| formula | theory | shortest bond from adsorbate C to surface Rh [Å] | longest C-C bond length within the adsorbate [Å] |
|---|---|---|---|
| cyclic C(CCH)CCHCHCH adsorbed on the Rh(211) surface | rev-vdW-DF2 | 1.98 | 1.47 |